First-principles data

hafnium orthosilicate (I41/amd, No. 141), vacancy on the silicon sublattice (V_{Si}), charge -1, spin 1/2, about C1 symmetry, nucleus: O with 2 Hf at 1.95 to 1.96 Å, 2.49 Å from the atom with the most spin; DD-PBE0 on HSE06 geometries; ¹⁷O Fermi contact term: -18.9 MHz; ¹⁷O dipolar hyperfine coupling T (A∥ = a_iso + 2T): -5.65 MHz; ∫(ρ↑ − ρ↓) dV over the atom's Voronoi cell: 0.031 electrons
HfO2 (Pca21), vacancy of O next to a vacancy of O, charge -1, spin 1/2, on the O site with 4 Hf at a mean 2.18 Å and the O site with 4 Hf at a mean 2.18 Å, about C1 symmetry, nucleus: Hf with 6 O at 2.03 to 2.20 Å, 3.32 Å from the atom with the most spin; DD-PBE0 on HSE06 geometries (remark: this charge is never the stable one; the electron may be partly the host's own); ∫(ρ↑ − ρ↓) dV over the atom's Voronoi cell: 0.041 electrons
cluster of 4 Ru atoms on TiN(111) where the next N layer is replaced in full by O, unreacted with the surface; GGA-PBEsol (remark: the same calculation in r2SCAN+rVV10 missed its lab check; its magnetic state differs between methods; an idealized termination); energy of the heaped or upright form less the flat-lying form: 0.81 eV
gaseous CH2CHCHCCH2; PBE0-D3(BJ); permanent dipole moment: 0.25 D; HOMO energy level: -6.70 eV; theoretical H-L gap: 5.96 eV; zero-point energy: 234.8 kJ mol⁻¹; standard absolute entropy, 298 K: 307 J/(mol K)